ordered Sn0.5Ge0.5O2 (I41md), (110) surface, 9.2 Å thin film by DFT-PBE (remark: doubtful: it includes the strain energy of another functional's geometry) -> surface formation energy 0.78 J m-2
V2NbTa2C5 (Immm), (010) surface, 6.6 Å thin film by DFT-PBE -> surface formation energy 1.39 J m-2
IrWO5 (Amm2), (110) surface, 5.5 Å thin film by DFT-PBE -> surface formation energy 0.69 J m-2
Al2O3 (Pnnm), (010) surface, 19.4 Å thin film by MACE-MPA-0 (machine-learned potential) -> surface formation energy 1.60 J m-2; vs experiment: Al2O3 (phase not stated): mean surface energy = 0.905 J/m² (face)
ordered WGe0.5Si1.5 (Amm2), (010) surface, 11.5 Å thin film by PET-OMat-S (machine-learned potential) -> surface formation energy 1.83 J m-2
Li2ZnGe (F-43m), (110) surface, 6.5 Å film by DFT-PBEsol -> surface formation energy 0.81 J m-2
ordered W0.6Mo0.4 (Fmmm), (010) surface, 4.5 Å thin film by optB88-vdW (remark: doubtful: it includes the strain energy of another functional's geometry) -> surface formation energy 3.12 J m-2
Ga2NP (P3m1), (11-20) surface, 3.5 Å film by SevenNet-l3i5 (machine-learned potential) -> surface formation energy 0.18 J m-2
MnFeNi2 (I-4m2), (100) surface, 7.0 Å thin film by DFT-PBEsol (remark: not the ground state) -> surface formation energy 2.47 J m-2
Fe (Fm-3m), (110) surface, 8.4 Å thin film by revPBE (remark: doubtful: it includes the strain energy of another functional's geometry) -> surface formation energy 3.01 J m-2; vs experiment: Fe (Im-3m): mean surface energy = 2.1 J/m² (generally measured just below the melting point)
Ag4Al (R-3m), (10-11) surface, 7.5 Å thin film by EAM (force field) -> surface formation energy 1.08 J m-2
GeSi3C3Sn (R3m), (11-20) surface, 6.7 Å thin film by MACE-MPA-0 (machine-learned potential) -> surface formation energy 1.04 J m-2